First-principles data

ωB97M-V//ωB97X-D3(BJ) predicts that the unimolecular gas-phase decomposition of RhH(CO) to RhH + CO (remark: not checked against measurements) has a bond dissociation energy at 0 K of 1.80 eV. optB88-vdW//rev-vdW-DF2 gives the C₂H₄* → CH₂CH* + H* step on the Al-terminated γ-TiAl(110) slab (remark: not checked against measurements) a reaction energy (each species adsorbed separately) of -0.74 eV. r²SCAN gives orthorhombic LaIrIn₂ (space group Cmcm) (relaxed using the r2SCAN functional, a the shortest axis and b the longest) a ballistic conductance per area (across the (111) plane) of 0.397 ×10¹⁵ S/m². r2SCAN+rVV10 predicts that an m-HfO₂ (100) slab in vacuum (P21/c, 6 cation layers) (surface excess of 2 O per 27 Å² on each side, as peroxo species) (remark: not checked against measurements; the k-mesh can miss a band edge) has an ionisation energy (mean of both faces) of 7.99 eV, an electron affinity (mean of both faces) of 4.66 eV and a calculated band gap (counting any surface states) of 3.3 eV.